Calculated properties

DFT-r2SCAN gives Y migration by the vacancy mechanism in Al (space group Fm-3m) (on Al's site, paired with a vacancy of Al) a μ(Y) at the transition state of 0 μ_B, a V_rel (saddle point) of 16.7 Å³ and a shortest Y-Al interatomic distance at the saddle point of 2.91 Å.
DFT-r2SCAN predicts that vacancy-mediated migration of Y in Al2Cu (space group I4/mcm) (substitutional on the Al site, paired with V_Al) has an Y magnetic moment in the lowest-energy configuration of 0 μ_B, a defect-induced volume change upon relaxation, lowest-energy state of 1.1 Å³, a closest Y-Al contact in the lowest-energy structure of 2.93 Å and a closest Y-Cu contact in the lowest-energy structure of 3.19 Å.